First-principles data

According to PBEsol+U+SOC, TmPtP (space group P-6m2) has a magnetization M of 0.56 Bohr magnetons per atom.